* barium palladium germanide (BaPdGe2) (space group Pmmn): r²SCAN+rVV10 ΔHf -0.7 eV atom⁻¹
* Ca2Rh intermetallic (space group Fm-3m): r2SCAN meta-GGA ΔHf -0.2 eV atom⁻¹
* Y16TiMo15O48 (space group P-1): r2SCAN meta-GGA ΔHf -2.9 eV atom⁻¹
* Mn2CoSn intermetallic (space group Imm2): r2SCAN meta-GGA ΔHf 0.0 eV atom⁻¹
* In3AgP2Te2 (space group P-4m2): r²SCAN+rVV10 ΔHf -0.3 eV atom⁻¹
* InTeO3F (space group P21/c): HSE06+D3 ΔHf -1.6 eV atom⁻¹
* MgZn3O4 (space group Pmn21): r2SCAN meta-GGA ΔHf -1.9 eV atom⁻¹
* Sc2Ir5SiB2 (space group P4/mbm): r2SCAN meta-GGA ΔHf -0.9 eV atom⁻¹
* LiAg5Cd4 (space group P-1): r2SCAN meta-GGA ΔHf -0.1 eV atom⁻¹
* SrCeN2 (space group R-3m): r²SCAN+rVV10 ΔHf -1.5 eV atom⁻¹
* beta-TaON (space group P21/c): r2SCAN meta-GGA ΔHf -2.2 eV atom⁻¹
* yttrium sulfide (Y5S2) (space group C2/c): r2SCAN meta-GGA ΔHf -1.1 eV atom⁻¹
* LaAsO4 (space group I41/a): r2SCAN meta-GGA ΔHf -2.6 eV atom⁻¹ [observed: LaAsO4 (P21/c): formation enthalpy -1556.9 kJ/mol (298 K)]
* MgZn intermetallic (space group Pmma): r2SCAN meta-GGA ΔHf -0.1 eV atom⁻¹ [observed: MgZn (phase not stated): formation enthalpy -17.6 kJ/mol]
* FeB2O4 (space group Pbcn): r2SCAN meta-GGA ΔHf -2.1 eV atom⁻¹
* Rh2In3 intermetallic (space group P-3m1): r2SCAN meta-GGA ΔHf -0.5 eV atom⁻¹
* palladium aluminum bismuth antimonide (PdAl31Bi16Sb16) (space group C2): r²SCAN+rVV10 ΔHf -0.1 eV atom⁻¹
* tetragonal InTlSe2: HSE06 hybrid DFT ΔHf -0.2 eV atom⁻¹
* indium bismuth telluride (InBi2Te) (space group P4/mmm): r²SCAN+rVV10 ΔHf -0.1 eV atom⁻¹
* zirconium tantalum germanide (Zr2TaGe2) (space group P4/mbm): DFT (PBEsol) ΔHf -0.8 eV atom⁻¹
* NdAsO4 (space group P21/c): r2SCAN meta-GGA ΔHf -2.6 eV atom⁻¹
* Y3Cu9Al2 (space group Immm): r2SCAN meta-GGA ΔHf -0.3 eV atom⁻¹
* Sc10OS13 (space group Pm), no spin: r2SCAN meta-GGA ΔHf -2.2 eV atom⁻¹
* yttrium scandium thallium oxide (Y2Sc2Tl2O) (space group I4/mmm): r²SCAN+rVV10 ΔHf -1.4 eV atom⁻¹